Computed values

At the r²SCAN+rVV10 level, Sr2CaTl (I-4) shows a ρ of 4.33 g/cm^3 and an atomization energy per atom of 2.38 eV per atom.
At the DFT (r2SCAN) level, monoclinic AsO3Sb (P2_1/c) shows a ΔHf of -1.32 eV per atom.
At the hybrid DFT (HSE06) level, tetragonal InLiN2Zn (P-4m2) shows a computed direct band gap of 1.01 eV.
According to DFT (r2SCAN), tetragonal Mn2Na4Sr5Te9 (I4/mmm) has a computed energy gap of 2.20 eV.